Computed values

When NaH2S(SeH) in Cc is calculated with r2SCAN (remark: without LO-TO splitting), the highest phonon wavenumber at q = 0 (without LO–TO splitting) is 2552 1/cm. We ran r2SCAN on monoclinic CaClN3 in #11 (remark: without LO-TO splitting) and found that its highest phonon wavenumber at q = 0 (without LO–TO splitting) is 2167 1/cm. When rhombohedral IO3Rb in #160 is calculated with HSE06 (remark: without LO-TO splitting), the highest phonon wavenumber at q = 0 (without LO–TO splitting) is 793 1/cm. We ran r2SCAN on VBO4 in I-4 (remark: without LO-TO splitting) and found that its highest phonon wavenumber at q = 0 (without LO–TO splitting) is 1068 1/cm. When tetragonal F4INaO in #79 is calculated with r2SCAN (remark: without LO-TO splitting), the highest phonon wavenumber at q = 0 (without LO–TO splitting) is 948 1/cm. When monoclinic AlNaO8S2 in #12 is calculated with r2SCAN (remark: without LO-TO splitting), the highest phonon wavenumber at q = 0 (without LO–TO splitting) is 1323 1/cm. We ran r2SCAN on 3R-AgO2Sc (remark: without LO-TO splitting) and found that its highest phonon wavenumber at q = 0 (without LO–TO splitting) is 640 1/cm. We ran r²SCAN+rVV10 on HgVO3 in P21/c (remark: without LO-TO splitting) and found that its highest phonon wavenumber at q = 0 (without LO–TO splitting) is 995 1/cm.